First-principles data

| Compound | Symmetry | Case | Theory | Remark | Result |
|---|---|---|---|---|---|
| λ-WFe2 | - | double counting: fixed, kelvin: 600 | r2SCAN+DMFT at 600 K with a fixed double counting, paramagnetic | - | DMFT spectral gap in the paramagnetic state 0.0 eV |
| orthorhombic Nd4O4S3 | Amm2 | - | hybrid DFT (HSE06) | 4f levels left out | calculated energy band gap 3.25 eV |